Computed values

Calculations on orthorhombic ordered Mg₀.₇₅Zn₀.₂₅Te₀.₈₇₅Se₀.₁₂₅ [Imm2] with DFT (PBEsol) yield a hole mass (harmonic mean over directions) of 0.471 m_e.
Calculations on Janus SnSSe with PBE+D3(BJ) (remark: without LO-TO splitting) yield a highest zone-center phonon of 306 cm-1.
With GFN1-xTB (tight binding), we obtain for cubic Ru₇Ni [Im3̄m] a lowest optical phonon at the zone centre (negative if imaginary) of -249.0 cm⁻¹.
With vdW-DF2, we obtain for 1T-HfS2 [P-3m1] a volume of 24.4 Å³/atom.
Calculations on Ni2In-type Mn₂Sn with RPBE (remark: doubtful) yield a density of states within about 0.2 eV of the Fermi level of 0.555 states/eV per atom.
With DFT-LDA, we obtain for monoclinic MgZn₅O₆ [Cm] (-1.2% [100] uniaxial strain) a calculated band gap of 1.02 eV.
Calculations on LaYSc2O6 [P3m1] with LAK yield a formation energy of -3.70 eV/atom.
With PBE+D3(BJ), we obtain for hexagonal ordered InSe₀.₅S₀.₅ [P6̄m2] a hole mass (harmonic mean over directions) of 0.155 m_e, a shear modulus (Hill average) of 15.59 GPa, a Young's modulus (Hill average) of 39.62 GPa, an elastic constant C11 of 68.47 GPa and an elastic constant C12 of 23.79 GPa.
With DFT (PBEsol), we obtain for cubic Mn₃Ni₅ [Im3̄m] a density of 8.363 g/cm³, a mean distance to the nearest neighbour of 2.454 Å, a lattice constant a of 5.667 Å and a mean distance from the Ni site to its 8 nearest neighbours of 2.454 Å.
With DFT (PBE), we obtain for IrPt3Ge2Si2 [Pm] a density of states within about 0.2 eV of the Fermi level of 0.272 states/eV per atom.
Calculations on orthorhombic TlGaAlSb₃ [Imm2] with DFT (PBEsol) yield a volume of 31.3 Å³/atom.
With HSEsol, we obtain for monoclinic GaIn₂BN₄ [Pm] a calculated smallest direct gap of 1.789 eV.
Calculations on SnSiO4 [Cmmm] (on the lattice of SnGeO4) with mBJ yield a calculated smallest direct gap of 2.354 eV.
With DFT (PBEsol), we obtain for trigonal ordered CuIn₀.₅Ga₀.₅O₂ [P3̄m1] a bulk modulus of 146 GPa.
Calculations on rhombohedral RuCo₂NiSi₄ [R3̄m] with DFT (PBEsol) (remark: doubtful: it includes the strain energy of another functional's geometry) yield a formation energy of -0.52 eV/atom.
In experiments on ZrSiO4 (phase not stated), the density is 4.69 g/cm³. With DFT (PBE), we obtain for tetragonal ZrSiO₄ [I4̄m2] a density of 4.340 g/cm³, a mean distance to the nearest neighbour of 1.845 Å, a lattice constant a of 3.753 Å, a lattice constant c of 9.958 Å and a mean distance from the Si site to its 6 nearest neighbours of 1.850 Å.
Calculations on Cd2Mn3O5 [I4/mmm] with MACE-MPA-0 (machine-learned potential) yield a lowest optical phonon at the zone centre (negative if imaginary) of 68.94 cm⁻¹.
With DFT (PBEsol), we obtain for orthorhombic ordered AlP₀.₂₅As₀.₇₅ [Amm2] (ε_biax = -2.4% in the (001) plane, all other strains zero) a mean distance to the nearest neighbour of 2.381 Å, a shortest distance from Al to its first shell of neighbours of 2.355 Å and a longest distance from Al to its first shell of neighbours of 2.425 Å.
With DFT (PBE), we obtain for trigonal Cd₄Zn₂S₃Se₃ [P3m1] (+1.5% biaxial strain parallel to (0001)) an energy relative to the unstrained cell of 2.741 meV/atom and a mean in-plane stress, positive in tension of 1.286 GPa.
Calculations on rhombohedral InScO₃ [R3c] with DFT (PBE) yield a density of 5.488 g/cm³, a mean distance to the nearest neighbour of 2.091 Å, a lattice constant a of 5.459 Å, a lattice constant c of 14.62 Å and a mean distance from the Sc site to its 6 nearest neighbours of 2.148 Å.
Experimentally, CoAl (Pm-3m) has a Young's modulus of 294 GPa (B2). Calculations on B2 CoAl [Pm3̄m] with DFT (PBE) yield a density of states within about 0.2 eV of the Fermi level of 0.430 states/eV per atom, a shear modulus (Hill average) of 110.6 GPa, a Young's modulus (Hill average) of 275.0 GPa, an elastic constant C11 of 279.8 GPa, an elastic constant C12 of 128.6 GPa and an elastic constant C44 of 142.6 GPa.
Calculations on wurtzite BeTe [P63mc] with GFN1-xTB (tight binding) yield a volume of 21.4 Å³/atom.
With PW91, we obtain for trigonal NiAuSn₂ [P3̄m1] a calculated band gap of 0.00 eV.
With DFT (PBE), we obtain for a two-dimensional structure of PbO (in-plane ε_xx = ε_yy = +0.5%) (remark: without LO-TO splitting) a highest zone-center phonon of 456 cm-1.